Computed values

- RhYTe (F-43m, #216), temperature: 300: Boltzmann equation in r2SCAN mean phonon thermal conductivity at room temperature calculated with the r2SCAN functional 7.2 W/(m K), 300 K lattice thermal conductivity (LTC) in the lowest-κ direction from r2SCAN Boltzmann transport calculations 7.24 W/(m K), highest-to-lowest directional ratio of lattice thermal conductivity κl at room temperature obtained by solving the BTE with r2SCAN force constants 1.00, r2SCAN Boltzmann-equation mean phonon linewidth relative to frequency at room temperature 0.72 %, wave-like tunneling fraction of the lattice thermal conductivity at room temperature from the Boltzmann transport equation with r2SCAN 0.72 %
- AgCs3 (P63/mcm, #193): a search for other structures (r2SCAN, from learned potentials' guesses) energy of the lowest competing structure found in a search relative to this crystal -42 meV per atom
- V2ZnMg2O8 (P21, #4): DFT-HSE06 calculated E_gap 5.25 eV
- Sn3MgCaO8 (P63mc, #186): DFT-r2SCAN formation energy -2.20 eV atom⁻¹
- ZrB12 (Fm-3m, #225): DFT-r2SCAN ρ_calc 3.63 g cm⁻³, energy relative to competing phases 17 meV per atom, cohesive energy 6.38 eV atom⁻¹, D(EF) 0.10 per eV per atom; vs experiment: density = 3.7 g/cm³ (UB12 type)
- Mo3Ta3N4 (Amm2, #38): DFT-r2SCAN formation energy -0.87 eV atom⁻¹
- Mg4Ti7VO16 (R-3m), wavelength: 633, thickness: 10: r2SCAN, from the optical spectrum free-carrier plasma energy 0.99 eV
- Ir4BaB4 (P42/n, #86): DFT-r2SCAN net magnetic moment μ 0.00 μ_B/atom